Calculated properties

Crystal; System; Method; Remark; F 1s BE (vs. E_vac of the adsorbate-free surface, one-point calibration to experiment) [eV]
aminated monoclinic HfO2(001), with 3.8 bridging NH2 and 3.8 bridging OH per nm²; F atom (bonded to 2 Hf of the surface) of reacted HF (split into F (on Hf) and H (on N)), coverage 0.95 per nm²; PBEsol ΔSCF on r2SCAN+rVV10 geometries; "its lab check passed, but had no case like this; the surface is metastable, as it has a lower form; other products may be lower"; 689.29
ZnO(10-10) (wurtzite), fluorinated, 11.9 F per square nanometre; "surface F atom (bonded to 3 Zn; 1.2 Å below the adsorbate-free surface's top heavy atom) beside reacted ClF3 (split into ClF2 (on O and Zn) and F (on Zn)), coverage 0.75 per nm²"; r2SCAN ΔSCF on r2SCAN+rVV10 geometries; "its lab check passed, but had no case like this; the surface is metastable, as it has a lower form; other products may be lower"; 691.37
bare hexagonal La2O3(0001); "F atom (in F5Mo; bonded to Mo, and to 2 La of the surface; F-Mo 1.93 Å, F-surface La 2.84 to 2.87 Å; one of 2 alike) of reacted MoF6 (split into F5MoO (with O from the slab, on La) and F (on La)), coverage 0.83 per nm²"; HSE06 ΔSCF on r2SCAN+rVV10 geometries; "its lab check passed, but had no case like this; other products may be lower; a little less sure, as it converged slowly"; 690.97